Calculated properties

Compound & Space group & Method & Result \\
\hline
Zr$_3$Ru$_4$Bi & P4/mmm, no. 123 & r2SCAN+rVV10 & density ρ 10.39 g/cm3; formation energy ΔE$_{cp}$ relative to the most competing phases 110 meV/atom; E$_{coh}$ 6.33 eV per atom; DOS at E$_F$ 0.31 per eV per atom \\
NaCu3Re4O12 & Im-3 & r²SCAN & density ρ 9.15 g/cm3; E$_{coh}$ 5.24 eV per atom; DOS at E$_F$ 0.252 per eV per atom \\
Nb4Rh17Te4 & C222 & r²SCAN & density ρ 10.08 g/cm3; formation energy ΔE$_{cp}$ relative to the most competing phases 42 meV/atom; E$_{coh}$ 5.58 eV per atom; DOS at E$_F$ 0.58 per eV per atom \\
Sr$_{13}$YCu$_{27}$PdO$_{28}$ & P1, no. 1 & B3LYP & density ρ 5.27 g/cm3; formation energy ΔE$_{cp}$ relative to the most competing phases 28 meV/atom \\
Cs$_6$SbTe$_5$O$_{11}$F$_7$ & P$\bar{1}$, no. 2 & r2SCAN+rVV10 & density ρ 4.81 g/cm3; formation energy ΔE$_{cp}$ relative to the most competing phases 18 meV/atom; E$_{coh}$ 3.85 eV per atom \\
Lu$_2$MgPtO$_6$ & P2$_1$/c, no. 14 & r²SCAN & density ρ 9.90 g/cm3; formation energy ΔE$_{cp}$ relative to the most competing phases 42 meV/atom; E$_{coh}$ 6.05 eV per atom \\
NaInS$_2$ & R$\bar{3}$m, no. 166 & r²SCAN & density ρ 3.99 g/cm3; formation energy ΔE$_{cp}$ relative to the most competing phases -72 meV/atom; E$_{coh}$ 3.45 eV per atom \\
ScNiRh$_2$B & P4/mmm, no. 123 & r²SCAN & density ρ 8.21 g/cm3; formation energy ΔE$_{cp}$ relative to the most competing phases -13 meV/atom; E$_{coh}$ 5.90 eV per atom; DOS at E$_F$ 0.04 per eV per atom \\
YMg$_2$ & Cmcm, no. 63 & r²SCAN & density ρ 2.98 g/cm3; formation energy ΔE$_{cp}$ relative to the most competing phases 24 meV/atom; E$_{coh}$ 2.61 eV per atom; DOS at E$_F$ 0.52 per eV per atom \\
Ta$_3$Ga$_2$C$_2$ & P6$_3$/mmc, no. 194 & r²SCAN & density ρ 11.81 g/cm3; formation energy ΔE$_{cp}$ relative to the most competing phases 10 meV/atom; E$_{coh}$ 6.94 eV per atom; DOS at E$_F$ 0.28 per eV per atom \\
Pa$_2$Ni$_9$P & P$\bar{6}$m2, no. 187 & r²SCAN & density ρ 10.73 g/cm3; formation energy ΔE$_{cp}$ relative to the most competing phases 63 meV/atom; E$_{coh}$ 5.27 eV per atom; DOS at E$_F$ 0.62 per eV per atom \\
MnPd5Cd4 & P2/m & r²SCAN & density ρ 10.41 g/cm3; formation energy ΔE$_{cp}$ relative to the most competing phases 18 meV/atom; E$_{coh}$ 3.26 eV per atom; DOS at E$_F$ 0.23 per eV per atom \\
TaO(AsO$_4$) & Pnma, no. 62 & r²SCAN & density ρ 5.05 g/cm3; formation energy ΔE$_{cp}$ relative to the most competing phases -50 meV/atom; E$_{coh}$ 5.79 eV per atom \\
Cd3SF4 & R-3m & r2SCAN+rVV10 & density ρ 6.30 g/cm3; formation energy ΔE$_{cp}$ relative to the most competing phases 18 meV/atom; E$_{coh}$ 3.40 eV per atom \\
RaBa23Bi15O60(NO4) & R3m & r²SCAN & density ρ 6.61 g/cm3; formation energy ΔE$_{cp}$ relative to the most competing phases 110 meV/atom; E$_{coh}$ 4.47 eV per atom \\
La$_3$Mg$_3$Ni$_2$Ga & P$\bar{6}$2m, no. 189 & PBEsol & density ρ 5.63 g/cm3; DOS at E$_F$ 0.56 per eV per atom \\